1. V4Fe5Ge (P4/mmm): OFR2 formation energy -0.14 eV/atom
2. ordered Mg0.5Cd0.5CuTe2 (I-4m2): PBEsol formation energy -0.18 eV/atom